- TaMn2Al (space group Fm-3m), (110) surface, 4.2 Å film: LDA (remark: doubtful: it includes the strain energy of another functional's geometry) surface energy σ 2.79 J m-2
- trigonal SnPb2SeTe2(10-10) (space group P-3m1, #164), 7.8 Å thin film: r²SCAN+rVV10 surface energy σ 0.45 J m-2
- orthorhombic ordered Zr0.5Ti0.5Si(010) (space group Pmc21, #26), 15.4 Å thin film: PBE (remark: doubtful: it includes the strain energy of another functional's geometry) surface energy σ 2.26 J m-2
- cubic In3La(111) (space group Pm-3m, #221), 10.9 Å thin film: PBEsol+D3(BJ) (remark: doubtful: it includes the strain energy of another functional's geometry) surface energy σ 1.23 J m-2
- beta-Co(111), 10.0 Å thin film: WC (remark: doubtful: it includes the strain energy of another functional's geometry) surface energy σ 2.44 J m-2 [lab value: Co (Fm-3m): mean surface energy 1.95 J/m² (solid-vapour, near melting point)]
- trigonal Cu2Ru4Ta3Ti3(10-10) (space group P-3m1, #164), 7.6 Å thin film: PBE surface energy σ 2.33 J m-2
- zincblende GaSb(110), 13.0 Å thin film: r²SCAN+D3(BJ) (remark: doubtful: it includes the strain energy of another functional's geometry) surface energy σ 0.70 J m-2
- trigonal SnPdNiAu(11-20) (space group P3m1, #156), 4.0 Å thin film: PBEsol surface energy σ 1.12 J m-2
- tetragonal Sc2S2Se(100) (space group I-4m2, #119), 7.5 Å thin film: PBE (remark: doubtful: it includes the strain energy of another functional's geometry) surface energy σ 0.35 J m-2
- trigonal ordered HgSe0.5Te0.5(11-20) (space group P3m1, #156), 11.2 Å thin film: PBEsol surface energy σ 0.13 J m-2
- orthorhombic ordered Ta0.5Nb0.5As(010) (space group Imm2, #44), 6.9 Å thin film: PET-MAD-S 1.6 (machine-learned potential) surface energy σ 2.41 J m-2
- thorite (ThSiO4), (110) slab, 7.6 Å thin film: r²SCAN+SOC (remark: doubtful: it includes the strain energy of another functional's geometry) surface energy σ 1.26 J m-2
- Al2NP (space group R3m), (11-20) surface, 5.2 Å film: MACE-MPA-0 (machine-learned potential) surface energy σ 0.83 J m-2
- anti-K2NiF4-type Ca4P2O(100), 8.9 Å thin film: MACE-MPA-0 (machine-learned potential) surface energy σ 0.76 J m-2
- InGaNAs (space group P3m1), (11-20) surface, 5.6 Å film: revPBE (remark: doubtful: it includes the strain energy of another functional's geometry) surface energy σ 0.07 J m-2
- monoclinic Ni2Fe3(100) (space group C2/m, #12), 17.0 Å thin film: PBEsol surface energy σ 2.48 J m-2